Simulation summary

Crystal	Symmetry	Case	Functional	Remark	Result
Ba2Mn3As2O2	I-4m2	-1% uniaxial strain along [110]	HSE06 hybrid DFT	-	maximum local spin moment 3.959 μB
CsMnCl3	R-3m	-1.5% uniaxial strain along [1-100]	DFT (PBEsol)	not the ground state	maximum local spin moment 4.420 μB; strain energy per atom 0.700 meV per atom; uniaxial tensile stress (negative in compression) -0.481 GPa
VRhAl	P-62m	-	DFT (PBE)	-	maximum local spin moment 0.000 μB
NaAgCr2F8	Immm	-	DFT (PBE)	-	maximum local spin moment 2.768 μB